DFT results

Crystal & Space group & Case & Functional & Remark & E$_{form}$ [eV] \\
\hline
Al2TaNbO8 & Cm & neutral O vacancy (site 4 of 8), 36-atom cell, from the pure elements & SevenNet-0 (machine-learned potential) & - & 5.70 \\
titanium nitride (TiN) & I4/mmm & neutral V$_\text{N}$, N-rich chemical potentials, 32 atoms per supercell, biaxial ε$_∥$ = -4.5% in (001) & MACE-MPA-0 (machine-learned potential) & - & 2.26 \\
molybdenum diarsenide (MoAs$_2$) & I4/mmm & neutral H$_\text{i}$, 27-atom supercell, As-rich conditions & LDA & doubtful: it includes the strain energy of another functional's geometry & 2.14 \\
Lu$_2$Si$_4$TaNbO$_{16}$ & P$\bar{4}$m2 & neutral V$_\text{O}$ (site 1 of 4), 24-atom supercell, referenced to the pure elements & SevenNet-0 (machine-learned potential) & - & 5.21 \\
Hf4CN2 & I-4m2 & neutral Hf vacancy (5-fold site), 35-atom cell, from the pure elements & PET-OMat-S (machine-learned potential) & - & 5.02 \\
aluminium sulfide (Al$_2$S$_3$) & R$\bar{3}$c & neutral V$_\text{Al}$, 40-atom supercell, S-rich conditions & PBEsol & - & 3.28 \\
PbFCl-type zirconium oxysulfide & - & neutral V$_\text{S}$, 48-atom supercell, referenced to the pure elements & MACE-MPA-0+D3(BJ) (machine-learned potential) & - & 2.91 \\
MoTaS$_4$ & P$\bar{6}$m2 & neutral H$_\text{i}$, 24-atom supercell, referenced to the pure elements & optB88-vdW & doubtful: it includes the strain energy of another functional's geometry & -0.55 \\